Crystal & Theory & Differential E_ads(O) at final coverage [eV] & Average O adsorption energy [eV] \\
\hline
O/Rh(111) after exposure to 30 L of O2 at 400 K & the mean of r2SCAN and BEEF-vdW & -1.39 & -1.73 \\